Relaxed structures from a DFT study of Au on Al's site in ScAl7N8 (Cm)

They can include metastable forms and reference structures, such as a clean host or a free molecule. Learned potentials proposed many of the starting structures, and made any amorphous part.

A periodic cell (Al27AuN32Sc4, atomic moments summing to 1.5 μB), relaxed in r2SCAN:
64
Lattice="-5.0116 6.3218 5.4805 5.0116 6.3218 -5.4805 -5.0257 6.3218 -5.484" pbc="T T T"
Al 0.044 11.021 -8.236
N -0.642 9.491 -7.425
Al -2.516 9.462 -7.322
N -0.305 12.643 -7.285
Au -2.537 12.675 -7.21
Al 0.025 6.322 -5.472
N 1.98 6.324 -5.481
Al -4.993 9.494 -5.463
N -3.044 9.491 -5.47
Sc -0.001 9.485 -5.491
N 2.066 9.516 -5.51
Al -4.992 15.795 -5.462
N -3.042 15.792 -5.474
N -3.015 12.634 -5.142
Al -2.486 7.884 -4.564
Al 2.557 7.938 -4.607
N -0.62 7.807 -4.535
N -5.603 7.999 -4.508
N -5.609 10.965 -4.489
Al -2.459 11.031 -4.461
N -0.577 11.144 -4.481
Al -2.46 14.247 -4.465
N -5.608 14.321 -4.49
N -5.605 17.289 -4.505
N 1.847 4.571 -2.883
N 1.844 8.088 -2.904
N -3.064 4.725 -2.752
Al -0.025 4.748 -2.771
Al -4.969 7.943 -2.757
Al -0.024 7.902 -2.776
N -3.065 7.919 -2.747
Al -4.987 11.043 -2.734
N -3.086 11.018 -2.673
Al 0.033 11.08 -2.724
Al -4.988 14.246 -2.735
N -3.086 14.268 -2.677
N -0.623 6.325 -1.962
Al -2.519 6.321 -1.85
Al -7.529 9.509 -1.851
N -5.654 9.475 -1.947
Al -2.519 12.644 -1.852
N -0.637 12.644 -1.945
Al -2.436 3.181 -1.826
N -0.529 3.161 -1.825
Al -2.436 9.464 -1.821
N -0.53 9.485 -1.821
Al -7.452 12.646 -1.83
N -5.539 12.645 -1.836
N -3.005 6.325 0.023
Sc -0.011 6.32 0.007
Sc -5.017 9.478 -0.012
N -2.948 9.455 -0.022
N -7.986 12.643 -0.02
Sc -0.012 12.644 -0.011
Al -4.949 6.319 0.075
Al -2.458 4.729 0.947
Al -2.456 11.035 0.88
Al -7.496 11.079 0.913
N -5.627 11.157 0.948
N -5.589 7.817 0.998
Al -2.457 7.918 0.951
N -3.074 4.777 2.756
Al -4.979 7.886 2.755
N -3.075 7.874 2.758

A periodic cell (Al27AuN32Sc4, charge +2, atomic moments summing to 1.5 μB), relaxed in r2SCAN with forces of up to 0.12 eV/Å left:
64
Lattice="-5.0116 6.3218 5.4805 5.0116 6.3218 -5.4805 -5.0257 6.3218 -5.484" pbc="T T T"
Al 0.047 10.984 -8.253
N -0.639 9.481 -7.421
Al -2.505 9.412 -7.301
Au -2.482 12.646 -7.292
N -0.396 12.645 -7.285
Al 0.015 6.323 -5.467
N 1.971 6.323 -5.471
Al -5 9.489 -5.464
N -3.047 9.482 -5.467
Sc -0.002 9.48 -5.488
N 2.066 9.502 -5.497
Al -5 15.8 -5.464
N -3.047 15.807 -5.468
N -2.966 12.645 -5.284
Al -2.486 7.879 -4.557
Al 2.566 7.927 -4.619
N -0.609 7.81 -4.512
N -5.607 7.996 -4.504
N -5.608 10.969 -4.492
Al -2.45 11.002 -4.481
N -0.583 11.147 -4.488
N -5.608 14.32 -4.492
Al -2.449 14.287 -4.481
N -5.607 17.293 -4.504
N 1.867 4.571 -2.841
Al -0.046 4.731 -2.76
Al -0.046 7.915 -2.76
Al -4.964 7.984 -2.773
N 1.867 8.075 -2.842
N -3.072 4.733 -2.732
N -3.071 7.914 -2.732
N -3.09 11.04 -2.709
Al -4.995 11.056 -2.731
Al 0.026 11.088 -2.724
Al -4.995 14.234 -2.731
N -3.09 14.249 -2.709
N -0.584 6.323 -1.951
N -5.65 9.486 -1.941
N -0.642 12.645 -1.94
Al -2.446 3.164 -1.823
N -0.534 3.157 -1.825
Al -2.496 6.323 -1.847
Al -2.445 9.482 -1.823
N -0.533 9.488 -1.825
Al -7.516 9.556 -1.82
Al -7.45 12.644 -1.831
N -5.543 12.645 -1.829
Al -2.519 12.644 -1.847
N -3.009 6.323 0.007
Sc -0.055 6.323 0.018
Sc -5.013 9.488 -0.007
N -2.945 9.465 -0.016
N -7.969 12.645 -0.015
Al -4.941 6.323 0.112
Al -2.446 11.041 0.861
Al -7.498 11.088 0.924
Al -2.463 4.722 0.95
N -5.595 7.82 0.993
Al -2.463 7.923 0.95
N -5.621 11.157 0.969
N -3.081 4.775 2.75
Al -4.985 7.879 2.757
N -3.081 7.87 2.75
Sc -5.01 6.323 5.465

A periodic cell (Al27AuN32Sc4, charge +4), relaxed in r2SCAN with forces of up to 0.67 eV/Å left:
64
Lattice="-5.0116 6.3218 5.4805 5.0116 6.3218 -5.4805 -5.0257 6.3218 -5.484" pbc="T T T"
Al 0.118 11.018 -8.193
N -0.63 9.493 -7.406
N -3.3 11.555 -7.311
Au -2.126 13.126 -7.274
Al -2.436 9.24 -7.189
N -0.152 12.643 -7.215
Sc -4.867 12.656 -5.575
N -2.989 6.345 -5.487
Sc 0.038 9.51 -5.457
N -3.066 15.855 -5.459
N 1.988 6.34 -5.42
Sc -5.051 6.357 -5.447
Al 0.03 6.355 -5.446
N -3.058 9.448 -5.432
Al -5.027 9.5 -5.432
N 2.084 9.531 -5.434
Al -5.015 15.816 -5.44
Al -2.466 7.836 -4.515
N -0.61 7.841 -4.507
Al 2.545 7.963 -4.525
N -5.528 11.062 -4.53
N -0.634 11.182 -4.459
N -5.525 14.262 -4.526
N -5.614 8.031 -4.449
N -5.603 17.304 -4.428
Al -2.368 10.711 -4.284
Al -2.372 14.594 -4.314
N 1.787 4.53 -2.797
N 1.766 8.145 -2.794
N -2.957 4.713 -2.715
Al -0.544 4.759 -2.711
Al -4.892 8.013 -2.745
N -3.028 7.97 -2.714
Al -0.097 7.963 -2.73
Al -5.012 11.091 -2.726
N -3.106 11.059 -2.661
Al 0.047 11.128 -2.681
Al -4.998 14.223 -2.734
N -3.101 14.251 -2.678
N -0.709 6.389 -1.892
N -5.657 9.512 -1.926
N -0.633 12.673 -1.901
N -0.56 3.148 -1.79
Al -2.613 6.379 -1.756
Al -2.427 9.486 -1.753
Al -7.545 9.602 -1.837
N -0.55 9.552 -1.785
Al -7.453 12.64 -1.813
N -5.541 12.663 -1.803
Al -2.498 12.659 -1.817
Al -2.461 3.141 -1.728
Sc -4.982 9.501 -0.003
N -2.921 9.464 0.041
Al -4.91 6.335 0.138
N -3.013 6.344 0.097
Al -2.403 11.052 0.801
Al -7.512 11.14 0.897
Al -2.405 4.78 0.971
N -5.632 7.832 1.015
Al -2.394 7.896 0.968
N -5.625 11.174 0.962
N -3.067 4.816 2.755
Al -4.967 7.887 2.79
N -3.064 7.869 2.762

A periodic cell (Al27AuN32Sc4, charge -2), relaxed in r2SCAN with forces of up to 0.13 eV/Å left:
64
Lattice="-5.0116 6.3218 5.4805 5.0116 6.3218 -5.4805 -5.0257 6.3218 -5.484" pbc="T T T"
Al 0.042 11.043 -8.204
N -0.631 9.475 -7.419
Al -2.522 9.474 -7.334
N -0.142 12.647 -7.275
Al -2.524 15.791 -7.334
Au -2.496 12.451 -7.166
Al 0.035 6.316 -5.465
N 1.989 6.314 -5.469
Sc 4.984 6.319 -5.464
Al -4.991 9.483 -5.451
N -3.045 9.478 -5.463
Sc 0.007 9.486 -5.481
N 2.071 9.512 -5.495
Al -4.988 15.787 -5.454
N -3.042 15.793 -5.464
N -3.061 12.658 -5.047
Al -2.478 7.884 -4.56
N -0.614 7.801 -4.541
Al 2.539 7.933 -4.532
N -5.608 7.998 -4.486
N -5.596 10.963 -4.488
Al -2.459 11.053 -4.482
N -0.566 11.147 -4.467
Al -2.457 14.242 -4.464
N -5.596 14.31 -4.49
N -5.602 17.277 -4.49
N 1.783 4.438 -2.944
N 1.818 8.12 -2.872
N -3.053 4.684 -2.76
Al -0.019 4.745 -2.767
N -3.052 7.946 -2.766
Al 0.005 7.882 -2.762
Al -4.966 7.92 -2.727
Al -4.973 11.036 -2.735
N -3.073 11.014 -2.665
Al 0.05 11.07 -2.713
Al -4.975 14.238 -2.737
N -3.076 14.264 -2.656
N -0.703 6.317 -1.994
N -5.643 9.477 -1.933
N -0.626 12.638 -1.93
N -0.54 3.142 -1.802
Al -2.433 3.172 -1.81
Al -2.602 6.317 -1.849
Al -2.425 9.457 -1.827
N -0.531 9.489 -1.808
Al -7.448 12.635 -1.816
N -5.531 12.636 -1.829
Al -2.512 12.638 -1.846
Sc 0.026 6.312 -0.049
N -2.933 9.43 -0.037
Sc -4.996 9.475 0.001
N -7.997 12.638 -0.007
Al -4.939 6.319 0.054
N -2.983 6.314 0.063
Al -2.462 11.009 0.91
Al -7.497 11.068 0.921
N -5.638 11.156 0.934
Al -2.443 4.726 0.967
N -5.577 7.816 1.013
Al -2.441 7.903 0.964
N -3.058 4.777 2.779
N -3.059 7.844 2.777
Al -4.96 7.885 2.768

A periodic cell (Al27AuN32Sc4, charge -1, atomic moments summing to 0.8 μB), relaxed in r2SCAN with forces of up to 0.12 eV/Å left:
64
Lattice="-5.0116 6.3218 5.4805 5.0116 6.3218 -5.4805 -5.0257 6.3218 -5.484" pbc="T T T"
Al 0.029 11.028 -8.223
N -0.639 9.482 -7.42
Al -2.528 9.465 -7.341
N -0.279 12.649 -7.275
Au -2.496 12.688 -7.244
Al 0.027 6.322 -5.466
N 1.98 6.323 -5.478
Al -4.995 9.49 -5.463
N -3.047 9.484 -5.471
Sc 0.001 9.483 -5.486
N 2.065 9.521 -5.52
Al -4.996 15.797 -5.461
N -3.048 15.801 -5.472
N -3.021 12.635 -5.126
Al -2.491 7.884 -4.564
Al 2.544 7.947 -4.582
N -0.627 7.805 -4.536
N -5.607 8.002 -4.5
N -5.607 10.967 -4.491
Al -2.461 11.036 -4.478
N -0.572 11.147 -4.48
Al -2.461 14.243 -4.483
N -5.605 14.317 -4.492
N -5.609 17.286 -4.499
N 1.825 4.49 -2.902
N 1.829 8.162 -2.916
N -3.071 4.726 -2.753
Al 0.006 4.735 -2.775
N -3.068 7.921 -2.753
Al 0 7.909 -2.777
Al -4.978 7.942 -2.743
Al -4.984 11.044 -2.736
N -3.084 11.018 -2.678
Al 0.04 11.079 -2.722
Al -4.984 14.246 -2.737
N -3.084 14.268 -2.68
N -0.623 6.323 -1.975
Al -2.519 6.323 -1.854
Al -7.535 9.505 -1.859
N -5.647 9.487 -1.938
Al -2.52 12.643 -1.853
N -0.637 12.643 -1.942
Al -2.44 3.183 -1.831
N -0.542 3.153 -1.818
Al -2.438 9.462 -1.827
N -0.538 9.491 -1.818
Al -7.453 12.644 -1.827
N -5.535 12.645 -1.833
N -2.996 6.322 0.025
Sc 0.007 6.319 -0.01
N -2.943 9.445 -0.036
Sc -5.007 9.483 -0.002
N -7.999 12.643 -0.018
Sc -0.029 12.644 -0.002
Al -4.945 6.323 0.071
Al -2.471 11.021 0.912
Al -7.503 11.081 0.916
N -5.639 11.161 0.945
Al -2.457 4.727 0.952
N -5.585 7.819 1.001
Al -2.456 7.916 0.954
N -3.069 4.792 2.762
Al -4.972 7.887 2.759
N -3.069 7.852 2.763

A periodic cell (Al27AuN32Sc4, charge +1, atomic moments summing to 2.3 μB), relaxed in r2SCAN with forces of up to 0.14 eV/Å left:
64
Lattice="-5.0116 6.3218 5.4805 5.0116 6.3218 -5.4805 -5.0257 6.3218 -5.484" pbc="T T T"
Al 0.061 11.002 -8.24
N -0.639 9.484 -7.424
Al -2.509 9.424 -7.307
Au -2.473 12.645 -7.306
N -0.297 12.644 -7.288
Al 0.022 6.323 -5.466
N 1.979 6.323 -5.465
Al -4.998 9.489 -5.461
N -3.045 9.486 -5.469
Sc -0.003 9.486 -5.489
N 2.063 9.505 -5.496
Al -4.997 15.8 -5.461
N -3.044 15.804 -5.47
N -3.009 12.645 -5.257
Al -2.479 7.884 -4.559
Al 2.56 7.933 -4.601
N -0.607 7.812 -4.523
N -5.608 7.998 -4.495
N -5.608 10.969 -4.494
Al -2.457 11.022 -4.484
N -0.585 11.151 -4.488
N -5.607 14.321 -4.494
Al -2.456 14.267 -4.483
N -5.608 17.291 -4.495
N 1.84 4.564 -2.841
Al -0.054 4.736 -2.759
Al -0.054 7.909 -2.759
Al -4.95 7.964 -2.76
N 1.84 8.082 -2.841
N -3.058 4.718 -2.742
N -3.058 7.927 -2.741
N -3.09 11.042 -2.701
Al -4.994 11.054 -2.736
Al 0.026 11.087 -2.726
Al -4.994 14.236 -2.736
N -3.09 14.248 -2.701
N -0.629 6.323 -1.964
Al -2.52 6.322 -1.851
N -5.65 9.483 -1.944
N -0.639 12.645 -1.936
N -0.537 3.15 -1.82
Al -2.441 3.163 -1.823
Al -7.52 9.545 -1.827
Al -2.44 9.483 -1.824
N -0.536 9.496 -1.82
Al -7.455 12.645 -1.827
N -5.544 12.645 -1.829
Al -2.518 12.645 -1.844
N -3.001 6.323 0.018
Sc -0.051 6.323 -0.007
Sc -5.014 9.482 -0.008
N -2.947 9.462 -0.016
N -7.978 12.645 -0.012
Sc -0.006 12.644 -0.006
Al -4.934 6.322 0.09
Al -2.457 4.728 0.949
Al -2.457 7.918 0.949
Al -2.452 11.034 0.88
Al -7.49 11.084 0.922
N -5.596 7.816 0.992
N -5.618 11.155 0.957
N -3.08 4.776 2.752
Al -4.986 7.88 2.754
N -3.08 7.869 2.752

A periodic cell (Al27AuN32Sc4, charge +3, atomic moments summing to 0.8 μB), relaxed in r2SCAN with forces of up to 0.20 eV/Å left:
64
Lattice="-5.0116 6.3218 5.4805 5.0116 6.3218 -5.4805 -5.0257 6.3218 -5.484" pbc="T T T"
Al 0.059 10.98 -8.261
N -0.638 9.486 -7.427
Al -2.495 9.417 -7.294
Au -2.495 12.645 -7.297
N -0.401 12.646 -7.276
Al 0.021 6.323 -5.481
Al -4.994 9.492 -5.466
N -3.042 9.488 -5.473
Sc 0.008 9.48 -5.494
N 2.078 9.498 -5.496
Al -4.994 15.799 -5.466
N -3.042 15.803 -5.473
N -2.93 12.646 -5.31
Al -2.483 7.885 -4.561
Al 2.583 7.914 -4.644
N -0.605 7.807 -4.52
N -5.597 7.993 -4.51
N -5.599 10.972 -4.497
Al -2.436 10.99 -4.472
N -0.576 11.145 -4.488
N -5.598 14.32 -4.497
Al -2.436 14.301 -4.472
N -5.597 17.298 -4.509
N 1.865 4.639 -2.847
Al -0.07 4.746 -2.765
Al -0.07 7.9 -2.764
Al -4.953 7.989 -2.781
N 1.865 8.008 -2.846
N -3.065 4.733 -2.736
N -3.065 7.915 -2.736
N -3.085 11.041 -2.712
Al -4.991 11.056 -2.736
Al 0.027 11.086 -2.725
Al -4.991 14.234 -2.736
N -3.086 14.25 -2.712
N -0.598 6.323 -1.945
N -5.65 9.483 -1.946
Al -2.511 12.645 -1.857
N -0.632 12.646 -1.944
Al -2.44 3.164 -1.829
N -0.522 3.165 -1.829
Al -2.503 6.324 -1.845
Al -2.44 9.483 -1.829
N -0.521 9.482 -1.829
Al -7.506 9.552 -1.814
Al -7.434 12.645 -1.831
N -5.536 12.645 -1.838
N -3.005 6.324 0.009
Sc -0.05 6.324 0.019
Sc -5.004 9.489 -0.013
N -2.933 9.471 -0.016
N -7.952 12.646 -0.018
N -3.037 12.645 -0.006
Al -4.935 6.324 0.119
Al -2.428 11.055 0.836
Al -2.452 4.721 0.944
Al -2.452 7.926 0.944
Al -7.494 11.084 0.919
N -5.588 7.824 0.992
N -5.616 11.161 0.961
N -3.077 4.766 2.743
N -3.077 7.881 2.743
Al -4.984 7.884 2.755
Sc -4.993 6.324 5.456

A periodic cell (Al27AuN32Sc4), relaxed in r2SCAN with forces of up to 0.13 eV/Å left:
64
Lattice="-5.0116 6.3218 5.4805 5.0116 6.3218 -5.4805 -5.0257 6.3218 -5.484" pbc="T T T"
Al -0.01 11.061 -8.212
N -0.65 9.479 -7.457
Al -2.52 9.462 -7.329
Al -2.445 12.635 -7.285
N -0.539 12.636 -7.285
Al -2.52 15.805 -7.332
Al -5.009 9.415 -5.463
N 2.069 9.446 -5.48
N -3.057 9.453 -5.474
Sc 0 9.463 -5.501
N -2.98 12.632 -5.474
N -3.052 15.809 -5.473
Al -5.004 15.851 -5.471
Sc -5.056 12.637 -5.418
Al -2.466 11.062 -4.556
Al -2.463 14.201 -4.558
N -5.621 14.386 -4.551
N -5.606 7.883 -4.526
Al 2.519 7.88 -4.537
Al -2.421 7.964 -4.466
N -5.621 10.888 -4.549
N -0.589 11.157 -4.51
N -5.596 17.381 -4.526
N -0.62 8.043 -4.287
Al -4.967 10.98 -2.815
Al -4.963 14.3 -2.82
N -3.116 4.722 -2.699
N 1.963 4.751 -2.704
Al -5.021 7.887 -2.735
N -3.114 7.898 -2.704
N 1.959 7.872 -2.704
N -3.064 11.024 -2.746
Al -0.001 11.064 -2.748
N -3.06 14.245 -2.746
Al 0.069 4.731 -2.616
Al 0.061 7.895 -2.635
N -5.575 12.646 -2.277
N -5.661 9.469 -1.978
Al -7.418 12.635 -1.99
N -0.614 6.315 -1.882
Al -2.529 12.632 -1.863
N -0.627 12.636 -1.891
Al -2.431 3.146 -1.814
N -0.525 3.118 -1.786
Al -2.504 6.311 -1.827
Al -2.432 9.477 -1.819
N -0.525 9.508 -1.791
Au -5.234 12.581 -0.124
Al -4.973 6.314 0.027
N -3.018 6.312 0.028
Sc -5.013 9.492 -0.022
N -2.945 9.495 -0.002
Sc -9.815 12.634 -0.042
N -7.6 12.625 -0.036
N -3.081 12.62 -0.018
Al -2.469 4.689 0.928
Al -2.469 7.933 0.928
Al -2.48 11.055 0.944
N -5.597 7.796 0.968
Al -7.448 10.978 1.019
N -5.638 10.905 1.22
N -3.105 4.737 2.739
Al -5.012 7.885 2.732
N -3.107 7.888 2.74

A periodic cell (Al27AuN32Sc4, atomic moments summing to 1.5 μB), relaxed in r2SCAN:
64
Lattice="-5.0116 6.3218 5.4805 5.0116 6.3218 -5.4805 -5.0257 6.3218 -5.484" pbc="T T T"
Al 0.013 11.054 -8.184
N -0.64 9.476 -7.422
Al -2.518 9.471 -7.323
Al -2.446 12.642 -7.289
N -0.541 12.643 -7.29
N 2.225 6.321 -5.48
Al -4.984 9.45 -5.467
Sc -0.019 9.422 -5.478
N -3.037 9.47 -5.468
N 2.051 9.454 -5.474
N -2.958 12.642 -5.471
Al -4.984 15.835 -5.467
N -3.038 15.813 -5.468
Sc -5.035 12.642 -5.407
Al -2.458 11.066 -4.553
Al -2.459 14.217 -4.552
Al -2.529 7.885 -4.5
Al 2.582 7.926 -4.512
N -5.573 7.976 -4.476
N -5.625 10.908 -4.545
N -0.579 11.135 -4.525
N -5.624 14.375 -4.545
N -5.571 17.309 -4.476
N -0.678 7.897 -4.304
Al -4.981 10.994 -2.81
Al 0.021 11.067 -2.761
Al -4.98 14.29 -2.81
N -3.102 4.731 -2.683
N 1.948 4.756 -2.708
Al -4.998 7.908 -2.704
N -3.102 7.91 -2.683
N 1.948 7.885 -2.706
N -3.074 11.038 -2.745
N -3.074 14.246 -2.744
Al 0.047 4.758 -2.631
Al 0.048 7.882 -2.632
N -5.616 12.642 -2.212
N -0.609 12.642 -1.981
N -0.614 6.32 -1.855
N -5.652 9.486 -1.942
Al -7.494 12.642 -1.898
Al -2.488 12.641 -1.887
N -0.529 3.132 -1.805
Al -2.443 3.154 -1.814
Al -2.504 6.32 -1.809
Al -7.53 9.493 -1.842
Al -2.443 9.487 -1.814
N -0.528 9.507 -1.805
Au -5.066 12.64 -0.155
Al -4.979 6.32 0.026
N -3.031 6.322 0.035
Sc -5.031 9.539 0.002
N -2.962 9.509 0.006
N -7.944 12.642 -0.028
Sc -0.003 12.642 -0.029
Al -2.475 4.708 0.933
Al -2.474 7.935 0.934
N -5.591 7.826 0.956
Al -2.428 11.037 0.968
Al -7.54 11.076 0.981
N -5.689 11.063 1.178
N -3.095 4.734 2.738
Al -4.99 7.894 2.719
N -3.095 7.907 2.739

A periodic cell (Al27AuN32Sc4, charge +2), relaxed in r2SCAN with forces of up to 0.13 eV/Å left:
64
Lattice="-5.0116 6.3218 5.4805 5.0116 6.3218 -5.4805 -5.0257 6.3218 -5.484" pbc="T T T"
Al -0.007 11.085 -8.211
N -0.625 9.497 -7.429
Al -2.508 9.482 -7.334
Al -2.428 12.652 -7.284
N -0.532 12.652 -7.29
Al -4.999 9.444 -5.476
N -3.031 9.467 -5.47
Sc -0.015 9.47 -5.487
N 2.042 9.464 -5.487
N -2.974 12.653 -5.479
N -3.028 15.839 -5.47
Al -4.997 15.861 -5.476
Sc -5.05 12.653 -5.393
Al -2.461 11.09 -4.563
Al -2.461 14.214 -4.562
N -5.602 7.915 -4.537
Al 2.532 7.914 -4.538
Al -2.485 7.958 -4.459
N -5.628 10.903 -4.536
N -0.58 11.155 -4.518
N -5.628 14.403 -4.536
N -5.601 17.39 -4.536
N -0.617 7.867 -4.284
Al -4.936 10.966 -2.828
N -3.056 11.042 -2.754
Al 0.004 11.082 -2.752
Al -4.936 14.338 -2.827
N -3.056 14.262 -2.753
N -3.112 4.748 -2.703
N 1.972 4.77 -2.71
Al -5.019 7.898 -2.731
N -3.112 7.913 -2.703
N 1.972 7.891 -2.709
Al 0.093 4.788 -2.584
Al 0.091 7.873 -2.585
N -5.56 12.652 -2.196
Al -7.458 12.652 -2.01
Al -7.519 9.501 -1.855
N -5.636 9.486 -1.95
Al -2.521 12.652 -1.887
N -0.627 12.652 -1.903
Al -2.448 3.17 -1.821
N -0.532 3.163 -1.828
Al -2.508 6.331 -1.81
N -0.615 6.33 -1.843
Al -2.448 9.491 -1.821
N -0.531 9.497 -1.827
Au -5.292 12.651 -0.151
Sc -9.845 12.653 -0.052
N -7.627 12.652 -0.06
Al -4.968 6.331 0.02
N -3.022 6.33 0.034
Sc -5.026 9.512 -0.008
N -2.969 9.519 -0.006
N -3.116 12.653 -0.042
Al -2.483 4.709 0.921
Al -2.483 7.952 0.921
Al -2.479 11.07 0.942
N -5.592 7.828 0.963
Al -7.494 11.025 1.023
N -5.626 11.115 1.197
N -3.1 4.747 2.737
Al -5.007 7.901 2.728
N -3.1 7.913 2.737

A periodic cell (Al27AuN32Sc4, charge +2, atomic moments summing to 1.6 μB), relaxed in r2SCAN with forces of up to 0.12 eV/Å left:
64
Lattice="-5.0116 6.3218 5.4805 5.0116 6.3218 -5.4805 -5.0257 6.3218 -5.484" pbc="T T T"
Al -0.012 11.068 -8.206
N -0.633 9.481 -7.424
Al -2.513 9.469 -7.325
Al -2.434 12.642 -7.285
N -0.534 12.642 -7.284
Al -5.005 9.447 -5.467
N -3.046 9.47 -5.468
Sc -0.001 9.495 -5.489
N 2.056 9.461 -5.476
N -2.993 12.642 -5.482
Al -5.004 15.837 -5.466
N -3.046 15.814 -5.468
Al -2.473 11.086 -4.555
Al -2.472 14.198 -4.554
N -5.597 7.915 -4.527
Al 2.54 7.908 -4.53
Al -2.498 7.967 -4.467
N -5.625 10.92 -4.525
N -0.59 11.157 -4.502
N -5.624 14.364 -4.525
N -5.597 17.369 -4.527
N -0.637 7.932 -4.301
Al -4.944 10.968 -2.808
Al -4.944 14.316 -2.808
N -3.115 4.73 -2.704
N 1.971 4.754 -2.708
Al -5.024 7.894 -2.726
N -3.115 7.911 -2.704
N 1.972 7.887 -2.708
N -3.06 11.033 -2.74
Al -0.001 11.076 -2.737
N -3.06 14.251 -2.74
Al 0.099 4.743 -2.607
Al 0.099 7.897 -2.607
N -5.568 12.642 -2.168
Al -7.461 12.642 -1.984
N -0.624 6.32 -1.922
N -5.644 9.481 -1.944
Al -2.53 12.642 -1.87
N -0.636 12.642 -1.883
N -0.53 3.146 -1.809
Al -2.444 3.159 -1.814
Al -2.525 6.32 -1.829
Al -7.524 9.494 -1.844
Al -2.443 9.481 -1.814
N -0.529 9.494 -1.808
Au -5.278 12.642 -0.083
Al -4.971 6.32 0.027
N -3.017 6.32 0.026
Sc -0.044 6.32 0.035
Sc -5.012 9.467 -0.008
N -2.955 9.501 0.004
Sc -9.846 12.642 -0.035
N -7.632 12.642 -0.037
N -3.109 12.642 -0.009
Al -2.48 4.708 0.934
Al -2.479 7.932 0.934
Al -2.471 11.054 0.95
N -5.601 7.805 0.978
Al -7.51 10.996 1.014
N -5.648 11.03 1.18
N -3.104 4.743 2.746
Al -5.012 7.886 2.743
N -3.104 7.898 2.746

A periodic cell (Al27AuN32Sc4, charge +4), relaxed in r2SCAN with forces of up to 0.33 eV/Å left:
64
Lattice="-5.0116 6.3218 5.4805 5.0116 6.3218 -5.4805 -5.0257 6.3218 -5.484" pbc="T T T"
Al 0.017 11.032 -8.033
Al -2.484 9.412 -7.261
N -0.623 9.433 -7.339
Al -2.428 12.659 -7.259
Al -2.517 15.789 -7.295
N -0.545 12.622 -7.246
N -3.115 6.304 -5.456
Sc 4.766 6.368 -5.454
N 2.075 9.445 -5.452
N -2.973 12.644 -5.458
Al -5 15.724 -5.494
N -3.03 15.784 -5.453
Sc -0.012 9.426 -5.398
Al -4.958 9.462 -5.443
N -3.05 9.476 -5.448
Sc -5.042 12.648 -5.408
Au 0.521 6.491 -5.037
Al -2.454 11.069 -4.554
Al -2.615 7.86 -4.482
N -5.624 10.936 -4.512
N -0.589 11.151 -4.511
Al -2.438 14.202 -4.547
N -5.649 14.327 -4.489
Al 2.681 8.002 -4.441
N -5.508 8.057 -4.389
N -5.335 17.224 -4.41
N -0.769 7.845 -4.313
Al -4.891 10.754 -2.88
Al 0.007 11.007 -2.768
Al -4.913 14.404 -2.832
N 2.013 4.716 -2.7
N 1.933 7.877 -2.698
N -3.067 11.039 -2.707
N -3.056 14.202 -2.706
N -3.082 4.706 -2.647
Al -4.96 7.863 -2.621
N -3.092 7.891 -2.641
Al 0.01 7.885 -2.631
Al 0.205 4.743 -2.368
N -5.655 12.623 -2.064
N -0.478 12.649 -2.015
N -0.601 6.274 -1.898
Al -2.381 12.615 -1.902
Al -2.438 3.148 -1.786
N -0.518 3.148 -1.828
Al -2.502 6.301 -1.798
N -5.624 9.441 -1.838
Al -2.463 9.453 -1.771
N -0.555 9.478 -1.783
Al -8.014 12.605 -1.826
N -5.68 12.092 -0.993
N -2.484 12.57 0.047
Al -4.968 6.347 0.058
N -3.025 6.31 0.05
N -3.001 9.513 0.056
Sc -5.089 9.708 0.076
N -5.565 7.931 0.927
Al -2.509 7.906 0.949
Al -2.486 4.716 0.951
Al -2.276 10.937 1.02
Al -8.25 11.044 0.988
Al -4.976 7.933 2.685
N -3.104 4.683 2.755
N -3.081 7.895 2.763

A periodic cell (Al27AuN32Sc4, charge -2), relaxed in r2SCAN with forces of up to 0.11 eV/Å left:
64
Lattice="-5.0116 6.3218 5.4805 5.0116 6.3218 -5.4805 -5.0257 6.3218 -5.484" pbc="T T T"
Al 0.024 11.027 -8.177
N -0.656 9.459 -7.427
Al -2.527 9.464 -7.328
Al -2.452 12.633 -7.31
N -0.545 12.633 -7.301
Al -2.526 15.803 -7.327
N 2.501 6.311 -5.463
Sc -0.004 9.37 -5.484
N 2.084 9.449 -5.472
Al -4.979 9.459 -5.464
N -3.058 9.481 -5.487
N -2.947 12.633 -5.484
Al -4.979 15.807 -5.464
N -3.058 15.785 -5.487
Sc -5.022 12.633 -5.433
Al -2.45 11.049 -4.561
Al -2.45 14.218 -4.56
Al -2.542 7.868 -4.527
Al 2.62 7.915 -4.519
N -5.614 10.923 -4.541
N -0.575 11.122 -4.546
N -5.614 14.342 -4.541
N -5.533 8.018 -4.448
N -5.533 17.248 -4.448
N -0.739 7.968 -4.32
Al -5.002 11.028 -2.774
N -3.073 11.033 -2.751
Al 0.025 11.054 -2.78
Al -5.002 14.239 -2.774
N -3.074 14.233 -2.751
N -3.104 4.719 -2.67
Al 0.02 4.74 -2.694
N 1.939 4.746 -2.723
Al -4.987 7.917 -2.696
N -3.104 7.904 -2.669
Al 0.02 7.882 -2.695
N 1.94 7.877 -2.723
N -5.694 12.633 -2.21
N -0.589 12.633 -2.043
N -0.612 6.311 -1.881
N -5.667 9.485 -1.946
Al -7.512 12.633 -1.853
Al -2.475 12.633 -1.865
Al -2.432 3.141 -1.819
N -0.526 3.118 -1.798
Al -2.499 6.311 -1.822
Al -2.431 9.481 -1.819
N -0.525 9.504 -1.798
Au -4.815 12.632 -0.137
Al -4.983 6.311 0.019
N -3.03 6.311 0.028
N -2.927 9.495 0.008
Sc -5.015 9.574 -0.002
N -8.054 12.634 -0.021
Sc -0.151 12.633 -0.025
Al -2.462 4.703 0.938
N -5.586 7.822 0.934
Al -2.462 7.92 0.938
Al -2.391 11.029 0.961
Al -7.554 11.077 0.953
N -5.751 10.976 1.161
N -3.102 4.716 2.73
Al -4.987 7.89 2.701
N -3.102 7.906 2.73
